First-principles data

Task: estimate the HSE result for Na2TlBi [Fm-3m, no. 225].
Answer: theoretical band gap 0.31 eV

Q: What does r²SCAN+rVV10 give for ZnMnS2 [P3m1, no. 156]?
A: The maximum local magnetic moment is 4.09 μ_B, the Js is 0.00 T and the energetic preference for ferromagnetism over the lowest-lying alternative ordering is -140 meV per magnetic atom.

As measured, NaOsO3 (orthorhombic perovskite, Pnma) has a Néel temperature of 410 K.
Task: estimate the r²SCAN linear response, Monte Carlo result for NaOsO3 [Pm-3m].
Answer: AFM transition temperature T_N from linear-response Jij 765 K

Task: estimate the r²SCAN+rVV10 result for Li2ReI6 [P-62m, no. 189].
Answer: net magnetization 0.00 Bohr magnetons per atom

Task: estimate the r²SCAN result for Ni9Bi [P4/mmm, no. 123] (remark: the magnetic order is undecided).
Answer: maximum local magnetic moment 0.87 μ_B, Js 0.53 T, abs(P(EF)) 66 % and energetic preference for ferromagnetism over the lowest-lying alternative ordering 0.0 meV per magnetic atom

Task: estimate the HSE result for LiNiMn2F7 [P-1].
Answer: theoretical minimum direct energy gap 4.74 eV and crystal density 3.87 g/cm^3

Q: What does r²SCAN+U give for KFeGeO4 [P321, no. 150]?
A: The theoretical band gap is 2.17 eV.

Task: estimate the r²SCAN result for NiIn2Sn [P-3m1, no. 164].
Answer: shear modulus 40 GPa and Young's modulus (Y) 101 GPa

Q: What does PBE0 give for LiSrF3 [R-3c, no. 167]?
A: The theoretical minimum direct energy gap is 10.47 eV, the crystal density is 4.33 g/cm^3 and the energy above the convex hull of competing phases is 58 meV per atom.

Task: estimate the HSE result for LiVI3 [R3c, no. 161].
Answer: theoretical minimum direct energy gap 3.17 eV

Q: What does r²SCAN give for Zr2CuAl3 [P63/mmc, no. 194]?
A: The theoretical band gap is 0.00 eV.

Q: What does r²SCAN give for the MoReB (001) surface [Fmmm, no. 69]?
A: The surface formation energy is 3.17 J m-2.